Computed values

| crystal | symmetry | method | remark | result |
|---|---|---|---|---|
| S1 Te1 Th1 | Pnma | r2SCAN + SOC | - | r²SCAN energy gap with spin-orbit interaction 0.28 eV |
| Na6SbF12 | R-3 | r2SCAN | - | theoretical E_CBM − E_VBM in the gapped spin channel 4.75 eV |
| Ba3 Pt4 Sb4 | Immm | r2SCAN+rVV10 | - | atomic volume 27.0 Å³/atom |
| Ca3Zn3Al8 | Immm | r2SCAN | - | ε2 at 3 eV excluding the intraband (Drude) term 17; ε2 at 5 eV excluding the intraband (Drude) term 4.4 |
| Cs2 F6 Te1 | P63mc | r2SCAN | - | average Bader volume of Cs 36.1 Å^3; average Bader volume of Te 15.8 Å^3; average Bader volume of F 16.6 Å^3 |
| Ir1 Nb1 Rh1 Ti1 | I-4m2 | r2SCAN | - | absolute local spin moment on Ti including SOC 0.29 μB; absolute local spin moment on Nb including SOC 0.18 μB |
| Ca1 Hf2 Zn9 | R-3m | r2SCAN | - | modulus of rigidity (G) 57.4 GPa; Young's modulus E 144 GPa; transverse contraction ratio 0.25; mass per unit volume 8.30 g cm⁻³; K 96.8 GPa; elastic anisotropy index Aᵁ 0.02 |
| BaLaNi2Ge4 | Amm2 | r2SCAN | metallic, and in good metals electrons carry most of the heat | Pugh's ratio B/G 1.75; vl 4.56 km s⁻¹; transverse acoustic velocity 2.60 km s⁻¹; vm 2.89 km s⁻¹; T_Debye 315 K; minimum lattice thermal conductivity 0.73 W/mK |